* titanium monosilicide (TiSi) (Pnma, no. 62), Ta diffusion by exchange with a vacancy, on Ti's site, paired with a vacancy of Ti, axes b < c < a: RPBE on r2SCAN geometries (remark: the same calculation in r2SCAN missed its lab check) activation energy of diffusion at a fixed vacancy concentration 3.68 eV
* hafnium carbide (HfC) (Fm-3m, no. 225), Sb diffusion by exchange with a vacancy, on Hf's site, paired with a vacancy of Hf: PBEsol on r2SCAN geometries (remark: the same calculation in r2SCAN missed its lab check; a lower path may be missing) activation energy of diffusion at a fixed vacancy concentration 3.22 eV
* molybdenum phosphide (MoP) (P-6m2, no. 187), Ni diffusion by exchange with a vacancy, on P's site, paired with a vacancy of P: RPBE on r2SCAN geometries (remark: the same calculation in r2SCAN missed its lab check; an upper bound) activation energy of diffusion at a fixed vacancy concentration 1.72 eV
* OsAl (Pm-3m), V migration by the vacancy mechanism, on Al's site, paired with a vacancy of Al: RPBE on r2SCAN geometries (remark: the same calculation in r2SCAN missed its lab check; a lower, disordered structure isn't counted) activation energy of diffusion at a fixed vacancy concentration 4.35 eV
* niobium nitride (NbN) (P-6m2, no. 187), Zn diffusion by exchange with a vacancy, on N's site, paired with a vacancy of N: DFT (r2SCAN) (remark: this method missed its lab check) activation energy of diffusion at a fixed vacancy concentration 2.50 eV
* ZrSi2 (Cmcm), Cu migration by the vacancy mechanism, on Si's site, paired with a vacancy of Si, axes c < a < b: optB86b-vdW on r2SCAN geometries (remark: the same calculation in r2SCAN missed its lab check) activation energy of diffusion at a fixed vacancy concentration 1.38 eV
* niobium trialuminide (NbAl$_3$) (I4/mmm, no. 139), Ru diffusion by exchange with a vacancy, starting from Ru on Al's site and a vacancy of Al, whose lowest pair has Ru moved to Nb's site: DFT (r2SCAN) (remark: this method missed its lab check) activation energy of diffusion at a fixed vacancy concentration 1.09 eV
* titanium disilicide (TiSi$_2$) (Fddd, no. 70), Be diffusion by exchange with a vacancy, on Si's site, paired with a vacancy of Si, axes a < b < c: PBEsol on r2SCAN geometries (remark: the same calculation in r2SCAN missed its lab check) activation energy of diffusion at a fixed vacancy concentration 0.68 eV
* niobium disilicide (NbSi$_2$) (P6$_2$22, no. 180), Pd diffusion by exchange with a vacancy, on Si's site, paired with a vacancy of Si: RPBE on r2SCAN geometries (remark: the same calculation in r2SCAN missed its lab check) activation energy of diffusion at a fixed vacancy concentration 0.59 eV
* TiN (Fm-3m), Ir migration by the vacancy mechanism, on N's site, paired with a vacancy of N: optB86b-vdW on r2SCAN geometries (remark: the same calculation in r2SCAN missed its lab check) activation energy of diffusion at a fixed vacancy concentration 3.11 eV
* Ta$_2$AlC (P6$_3$/mmc, no. 194), Ge diffusion by exchange with a vacancy, on Al's site, paired with a vacancy of Al: DFT (r2SCAN) (remark: this method missed its lab check) activation energy of diffusion at a fixed vacancy concentration 0.47 eV
* Ru$_2$Al$_3$ (I4/mmm, no. 139), Y diffusion by exchange with a vacancy, on Al's site, paired with a vacancy of Al: PBEsol on r2SCAN geometries (remark: the same calculation in r2SCAN missed its lab check; an upper bound) activation energy of diffusion at a fixed vacancy concentration 1.26 eV
* tantalum carbide (TaC) (Fm-3m, no. 225), Ir diffusion by exchange with a vacancy, on Ta's site, paired with a vacancy of Ta: PBEsol on r2SCAN geometries (remark: the same calculation in r2SCAN missed its lab check) activation energy of diffusion at a fixed vacancy concentration 4.52 eV
* IrAl (Pm-3m, no. 221), Cr diffusion by exchange with a vacancy, on Al's site, paired with a vacancy of Al: optB86b-vdW on r2SCAN geometries (remark: the same calculation in r2SCAN missed its lab check) activation energy of diffusion at a fixed vacancy concentration 3.34 eV
* tantalum diboride (TaB$_2$) (P6/mmm, no. 191), W diffusion by exchange with a vacancy, on Ta's site, paired with a vacancy of Ta: PBEsol on r2SCAN geometries (remark: the same calculation in r2SCAN missed its lab check) activation energy of diffusion at a fixed vacancy concentration 5.83 eV
* Ni$_2$Al$_3$ (P-3m1, no. 164), Li diffusion by exchange with a vacancy, on Ni's site, paired with a vacancy of Ni: RPBE on r2SCAN geometries (remark: the same calculation in r2SCAN missed its lab check; the whole cell distorts, so it may depend on the cell's size) activation energy of diffusion at a fixed vacancy concentration 2.24 eV